Computed values

DFT-HSE06 run on YScInN3 in Pmmn finished: ΔHf = -1.17 eV per atom
DFT (LDA) run on Au3Cu2Zn3 in P-62m (remark: doubtful: it includes the strain energy of another functional's geometry) finished: ΔHf = -0.08 eV per atom
mBEEF run on AgFeI4 in I-4 (remark: not the ground state) finished: ΔHf = -0.47 eV per atom
DFT-r2SCAN run on PbTi3O7 in P21/m finished: ΔHf = -3.02 eV per atom
DFT (LDA) run on La2Cu2GeSn in P-6m2 (remark: doubtful: it includes the strain energy of another functional's geometry) finished: ΔHf = -0.58 eV per atom
PET-OMat-S (machine-learned potential) run on Ru4Rh3 in P63/m finished: ΔHf = 0.00 eV per atom
r²SCAN+D3(BJ) run on VSnS4 in P2/c (remark: doubtful: it includes the strain energy of another functional's geometry) finished: ΔHf = -0.73 eV per atom
DFT-PBEsol run on V2MnSn3Si3 in C2 finished: ΔHf = -0.02 eV per atom
DFT-HSE06 run on GaAlTe3 in Cc finished: ΔHf = -0.49 eV per atom
MACE-MPA-0 (machine-learned potential) run on Ti2RuAl3 in P63/mmc finished: ΔHf = -0.51 eV per atom
PET-OMat-S (machine-learned potential) run on Fe3CoPd4Mn4Ni4 in P2/m finished: ΔHf = 0.05 eV per atom
SOGGA run on Fr5Br2I3 in C2/m finished: ΔHf = -1.66 eV per atom
SevenNet-0 (machine-learned potential) run on V2CrB6 in P6/mmm finished: ΔHf = -0.64 eV per atom
DFT (LDA) run on Rb2ZrCl4Br2 in C2/m (remark: doubtful: it includes the strain energy of another functional's geometry) finished: ΔHf = -2.12 eV per atom
DFT-HSE06 run on Ba4Pt8AsP3 in C222 finished: ΔHf = -1.05 eV per atom
DFT-PBEsol run on Fe2Ni3Cu in P4/mmm finished: ΔHf = -0.03 eV per atom